Computed values

Mn6GaGe in P-6m2 / r2SCAN meta-GGA / μ_0M_s 0.61 T / DOS spin polarization at E_F -32 %
Mg2Ag5Au5 in C2/m, #12 / r2SCAN meta-GGA / C_abs/V of a small sphere in water (400–700 nm) 33 μm²/μm³ / C_abs/V of a small sphere in water (700–1350 nm) 1.4 μm²/μm³
K2Zn3SiAs4 in C222, #21 / r2SCAN meta-GGA / calculated min. direct gap 0.59 eV
Pd9Cu2Te in P4/mmm / r2SCAN meta-GGA / density of states at the Fermi level 1.00 per eV per atom
LaAl3Ge3 in R-3, #148 / r2SCAN meta-GGA / minimum Al–Ge interatomic distance 2.53 Å / minimum La–Ge interatomic distance 3.08 Å
MnFeB in Cmcm, #63 / r2SCAN meta-GGA / R(450 nm) 51 % / R(550 nm) 57 % / R(633 nm) 58 % / R(650 nm) 58 %
Ca2Rh3ZnGa4 in P-4m2 / r2SCAN meta-GGA / unscreened plasma energy of the conduction electrons 4.65 eV / minimum principal-axis bare plasma energy ħω_p,min 3.85 eV / first (lowest) plasmon energy 13.71 eV / plasmonic quality factor −ε_1/ε_2 at 633 nm 0.88 / solar energy absorption of an opaque layer 31 % / daylight transmission at 10 nm thickness 35 %
BaCaGa in C2/m, #12 / r2SCAN meta-GGA / real part of the dielectric function at 633 nm -5.1 / absorptive part ε_2 of the complex permittivity for 633 nm light 11
Rb2Cd2InCl7 in I4/mmm, #139 / r2SCAN+rVV10 / V_zz(Rb) -1.86 ×10²¹ V/m² / (V_xx − V_yy)/V_zz at the Rb site 0.00 / unsigned quadrupole coupling constant (QCC) of Rb 6.01 MHz / max. NQR freq. (Rb) 3.00 MHz / V_zz(Cd) -2.51 ×10²¹ V/m² / (V_xx − V_yy)/V_zz at the Cd site 0.00
Ba3Al2SnGe in Imm2, #44 / r2SCAN meta-GGA / mean Bader charge on barium atoms 1.18 e / mean Bader charge on aluminum atoms 0.22 e / mean Bader charge on tin atoms -1.95 e / mean Bader charge on germanium atoms -2.03 e
Fe2Pd in Fd-3m, #227 / r2SCAN with spin–orbit coupling / local orbital moment on Fe for spin quantisation along the a axis 0.037 μ_B / local orbital moment on Pd for spin quantisation along the a axis 0.030 μ_B
SbP2O6 in Cmcm, #63 / r2SCAN meta-GGA / C_abs/V of a small sphere in water (400–700 nm) 0.29 μm²/μm³ / C_abs/V of a small sphere in water (700–1350 nm) 12 μm²/μm³